Computed values

r2SCAN meta-GGA run on EuGe2-type barium disilicide, neutral Vac_{Ba} defect, 27-atom cell finished: mean outward shift of the defect site's first shell of neighbours = 0.044 Å, largest shift of a host atom = 0.126 Å
r2SCAN meta-GGA run on Sc3Ir3BGe2 in P31m, no. 157, neutral Ge_{Ir} defect, 27-atom cell finished: mean outward shift of the defect site's first shell of neighbours = 0.365 Å, largest shift of a host atom = 0.784 Å
r2SCAN meta-GGA run on Sc7P3 in P63mc, no. 186, neutral Vac_{Sc} defect (site 1 of 3), 40-atom cell finished: mean outward shift of the defect site's first shell of neighbours = 0.025 Å, largest shift of a host atom = 0.374 Å
r2SCAN meta-GGA run on TaNbW2Co12 in P3m1, neutral W vacancy (site 2 of 2), 48-atom cell finished: mean outward shift of the defect site's first shell of neighbours = -0.057 Å, largest shift of a host atom = 0.122 Å